DFT results

Formula & Case & Theory & Remark & Adsorption energy before reaction (negative if bound) [eV] & ΔE (separated reactants → separated products) [eV] & Energy of reaction from the isolated reactants to the adsorbed products, without desorption [eV] & Energy to desorb the gaseous product [eV] \\
\hline
a-SiO2 with an areal fluorine density of 4.1×10¹⁴ cm⁻² & ligand transfer F* + HBr → Br* + HF, which hands Br to a top Si atom (originally bonded to 3 O and 1 F), lateral cell area of 1.45 nm² & ωB97M-V//r2SCAN+rVV10 & not checked against measurements; one patch of a glass that a learned potential made; the surface is metastable, as it has a lower form & -0.35 & 0.62 & 0.45 & 0.17 \\